DFT results

V5Sb4 [I4/m]
functional: r²SCAN+SOC
density of states within about 0.4 eV of the Fermi level: 0.686 states/eV per atom

Ti5AlSn2 [I4/mcm], (101) slab, 11.5 Å thin film
functional: DFT-r2SCAN
mean distance to the nearest neighbour: 2.718 Å
distance between the film's outermost nuclei: 10.30 Å
shortest distance between two atoms: 2.605 Å

δ-Pd2Al3 [P-3m1], Sn substituting for Pd, 1 in 18
functional: DFT (LDA)
remark: doubtful: it includes the strain energy of another functional's geometry
substitution energy: 2.93 eV

PtPd4Cu4 [I4/mmm], (001) slab, 7.4 Å thin film
functional: r²SCAN+rVV10
work function: 5.01 eV

MoTlOI4 [C2], sheet, 1 layer
functional: rVV10
remark: not the ground state
net magnetic moment: 0.14 μB/atom

SrPtGa3 [I4mm], (100) surface, 13.1 Å film
functional: DFT-r2SCAN
mean distance to the nearest neighbour: 2.669 Å
distance between the film's outermost nuclei: 11.34 Å
shortest distance between two atoms: 2.496 Å

EuCdSn [P63mc], (10-10) surface, 8.5 Å film
functional: DFT-PBEsol
work function: 4.33 eV

MgZnSi2N4 [I-4]
functional: DFT-HSE06
energy of mixing from ZnSiN2 and MgSiN2 in the I-42d structure: -4.556 meV/atom

NaAgCdSe2 [P3m1], (11-20) slab, 4.3 Å thin film
functional: DFT-r2SCAN
calculated smallest direct gap: 2.599 eV

Pb4CdTe5, thin film exposing the (100) face, ≈8-Å-thick layer, film plane {322} in the underlying cubic frame, outermost Te exchanged for Se
functional: HISS
electron affinity: 4.04 eV

CsCuAs [C2/m]
functional: DFT-HSE06
density of states within about 0.4 eV of the Fermi level: 0.367 states/eV per atom

TaCo2Cu [P4/mmm], Zr-for-Ta substitution, 1 in every 8 substituted
functional: DFT-r2SCAN
remark: doubtful: the average over energy may be far from the value at the Fermi level itself, and can even change the other way
density of states within about 0.4 eV of the Fermi level: 0.393 states/eV per atom

Au4Sn2Bi3 [C2/m], (010) slab, 4.2 Å thin film
functional: DFT-HSE06
calculated band gap: 0.00 eV

Sc12Ir2Te3Se [P-6]
functional: DFT-r2SCAN
volume: 21.7 Å³/atom

Sn3Ge5Se5Te3 [Pm], neutral vacancy on the Sn sublattice (next to 2 Se and 1 Te), 32-atom cell, μi = μi(pure element)
functional: OFR2
remark: doubtful: it includes the strain energy of another functional's geometry
formation energy: 1.67 eV

YNb2B6 [P6/mmm], (10-10) slab, 4.7 Å thin film
functional: DFT-PBEsol
work function: 4.88 eV

Sr3Bi2 [P-3m1]
functional: HSEsol
calculated band gap: 0.58 eV

Mg5In4Al [P4/mmm], (101) slab, 9.4 Å thin film
functional: r²SCAN+SOC
remark: doubtful: it includes the strain energy of another functional's geometry
surface energy: 0.72 J/m2

AuSnAs, thin film exposing the (11-20) face, film thickness ~8 Å, plane indexed on the ordered lattice, Li replacing the outermost Au atoms
functional: DFT-r2SCAN
work function: 3.68 eV

Mg3ScNi4 [P4/mmm], (110) slab, 10.9 Å thin film
functional: BLYP
work function: 3.08 eV

InSiCN [P3m1]
functional: DFT-r2SCAN
volume: 12.6 Å³/atom

Cu2HfSe3 [P21/m]
functional: DFT-PBEsol
formation energy: -0.71 eV/atom

Cd10SSe5Te4 [P1], I-for-Te substitution (site 1 of 4), 1 in every 8 substituted
functional: PBEsol+D3
remark: doubtful: it includes the strain energy of another functional's geometry
substitution energy: -0.09 eV

ZrAu3 [Pmmn], (100) slab, 4.8 Å thin film
functional: mBEEF
remark: doubtful
density of states within about 0.2 eV of the Fermi level: 0.604 states/eV per atom